First-principles data

MoPt2Si3 (Pmc21), Zn substituting for Si (next to 2 Mo, 4 Pt and 2 Si), 1 in 12; DFT (PBEsol); average DOS within approximately ±0.4 eV of the Fermi level: 0.222 states/eV per atom
hcp Zn; WC; average DOS within approximately ±0.4 eV of the Fermi level: 0.234 states/eV per atom
SnSi4C3Ge2 (P3m1); DFT (PBEsol); average DOS within approximately ±0.4 eV of the Fermi level: 0.168 states/eV per atom
GeSi3C3Sn (Cm), P-for-Si substitution (P_{Si}) (next to 4 C), x_P = 16.7%; revTPSS; average DOS within approximately ±0.4 eV of the Fermi level: 0.175 states/eV per atom
tungsten ruthenium silicide (WRuSi) (P31m), Al-for-Si substitution (Al_{Si}) (3-fold site), substitution level 1/9; DFT (PBE) (remark: doubtful: the average over energy may be far from the value at the Fermi level itself, and can even change the other way); average DOS within approximately ±0.4 eV of the Fermi level: 0.880 states/eV per atom
TaW3S4Se4 (P3m1); DFT-LDA; average DOS within approximately ±0.4 eV of the Fermi level: 0.198 states/eV per atom
ullmannite-type NiSbSe, neutral Se-on-Ni antisite (Se_{Ni}), supercell of 24 atoms; DFT (r2SCAN); average DOS within approximately ±0.4 eV of the Fermi level: 0.434 states/eV per atom
zirconium tungsten titanium carbide (Zr3WTiC5) (R3m), Hf-for-Zr substitution (Hf_{Zr}) (site 3 of 3), x_Hf = 16.7%; DFT (r2SCAN); average DOS within approximately ±0.4 eV of the Fermi level: 0.218 states/eV per atom